First-principles data

1. HgCd2ZnSb4 (P21), temperature: 600, bands: hse06, carriers: holes, doping: 19: strained cells' stresses (r2SCAN) longitudinal (P-wave) modulus fed into AMSET 73 GPa